Compound, Symmetry, Case, Theory, Remark, Result
VTiO3, R3c, -1.6% isotropic strain within the (11-20) plane, PET-OMat-S+D3(BJ) (machine-learned potential), -, energy relative to the unstrained structure 4.352 meV per atom; average in-plane stress (tensile positive) -4.189 GPa
anti-CdI2-type Ta2C, -, -1.5% isotropic strain within the (0001) plane, revPBE, -, energy relative to the unstrained structure 11.15 meV per atom; average in-plane stress (tensile positive) -8.611 GPa
TlYOSe, Pmm2, -0.8% isotropic strain within the (010) plane, PET-MAD-S 1.6 (machine-learned potential), doubtful: it relaxed to a cell whose proportions differ from the given one's by over 8%, energy relative to the unstrained structure 0.442 meV per atom; average in-plane stress (tensile positive) -0.361 GPa
ordered Ta0.25Nb0.75P, C2, -1.5% isotropic strain within the (001) plane, PBEsol, -, energy relative to the unstrained structure 10.60 meV per atom; average in-plane stress (tensile positive) -7.566 GPa
rutile HfO2, -, +3.6% isotropic strain within the (001) plane, PBE, -, energy relative to the unstrained structure 33.98 meV per atom; average in-plane stress (tensile positive) 11.51 GPa
alpha-PbCsBr3, -, -2% isotropic strain within the (111) plane, AM05, -, energy relative to the unstrained structure 2.158 meV per atom; average in-plane stress (tensile positive) -0.399 GPa
double perovskite InAgCs2F6, Fm-3m, under uniaxial strain of -1.5% in the [001] direction, MACE-MPA-0 (machine-learned potential), -, energy relative to the unstrained structure 0.282 meV per atom; uniaxial normal stress (compression negative) -0.324 GPa
Hf4CP4, I4/mmm, -3.6% isotropic strain within the (001) plane, PBE, -, energy relative to the unstrained structure 35.68 meV per atom; average in-plane stress (tensile positive) -6.800 GPa
ZnPdTi2, P4/mmm, "+2% equibiaxial strain in (001), other strain components zero", MACE-MPA-0 (machine-learned potential), -, energy relative to the unstrained structure 9.507 meV per atom; average in-plane stress (tensile positive) 4.591 GPa
Hf2GeSiO8, I-4, under uniaxial strain of -1.5% in the [100] direction, MACE-MPA-0 (machine-learned potential), -, energy relative to the unstrained structure 2.231 meV per atom; uniaxial normal stress (compression negative) -4.609 GPa
ReMo2NbS8, Imm2, +0.75% isotropic strain within the (010) plane, PBE+D3(BJ), -, energy relative to the unstrained structure 1.505 meV per atom; average in-plane stress (tensile positive) 2.032 GPa
Au2Na4SbAs, Amm2, +1.5% isotropic strain within the (100) plane, PET-OMAD-S (machine-learned potential), -, energy relative to the unstrained structure 1.632 meV per atom; average in-plane stress (tensile positive) 0.740 GPa
NbZr2HfN4, R3m, under uniaxial strain of +0.75% in the [0001] direction, MACE-MPA-0 (machine-learned potential), -, energy relative to the unstrained structure 0.505 meV per atom; uniaxial normal stress (compression negative) 1.836 GPa
wurtzite GaAs, P63mc, +2.25% shear strain between [11-20] and [1-100], PBEsol, -, energy relative to the unstrained structure 1.528 meV per atom; shear component of the stress tensor 0.942 GPa
BaTiO3, Amm2, "+3% biaxial strain in the (001) plane, other dimensions held", LDA, -, energy relative to the unstrained structure 26.05 meV per atom; average in-plane stress (tensile positive) 10.55 GPa
VHfO4, Pmc2_1, "uniaxial strain ∥ [001]: +1%, transverse dimensions constant", MACE-MPA-0 (machine-learned potential), -, energy relative to the unstrained structure 0.969 meV per atom; uniaxial normal stress (compression negative) 1.639 GPa
HfGeSi4N8, Pm, "uniaxial strain ∥ [010]: +2.25%, transverse dimensions constant", MACE-MPA-0 (machine-learned potential), -, energy relative to the unstrained structure 6.852 meV per atom; uniaxial normal stress (compression negative) 7.971 GPa
alpha-Ga2O3, R-3c, -1.6% isotropic strain within the (0001) plane, GFN1-xTB (tight binding), -, energy relative to the unstrained structure 5.130 meV per atom; average in-plane stress (tensile positive) -5.025 GPa
CuOsZr2, P4/mmm, under uniaxial strain of -1.6% in the [110] direction, PBE, -, energy relative to the unstrained structure 2.271 meV per atom; uniaxial normal stress (compression negative) -2.563 GPa
BaSrTi2O6, Fm-3m, -2.4% biaxial strain in the (110) plane, rigid-ion Morse (force field), -, energy relative to the unstrained structure 16.55 meV per atom; average in-plane stress (tensile positive) -9.188 GPa
RhZr2, I4/mcm, -0.75% isotropic strain within the (001) plane, PET-OMat-S (machine-learned potential), -, energy relative to the unstrained structure 1.139 meV per atom; average in-plane stress (tensile positive) -1.242 GPa
Sn3PbO4, -, "freestanding sheet, +1.2% uniaxial strain along the shortest lattice vector", PET-OMat-S+D3(BJ) (machine-learned potential), -, energy relative to the unstrained structure 0.208 meV per atom; uniaxial stress (tension positive) 0.138 N/m
CdMg2PAs, P3m1, "+2.4% equibiaxial strain in (0001), other strain components zero", SevenNet-l3i5 (machine-learned potential), -, energy relative to the unstrained structure 10.05 meV per atom; average in-plane stress (tensile positive) 2.969 GPa
ordered Sn0.5Ge0.5, P6_3mc, under uniaxial strain of -1.2% in the [0001] direction, GFN1-xTB (tight binding), -, energy relative to the unstrained structure 1.153 meV per atom; uniaxial normal stress (compression negative) -1.105 GPa